Calculated properties

- Hg3Zn2Se2Te3 (space group Cm), neutral Zn vacancy (next to 2 Se and 2 Te), 30-atom cell, from the pure elements: vdW-DF-cx (remark: doubtful: it includes the strain energy of another functional's geometry) E_f 1.7 eV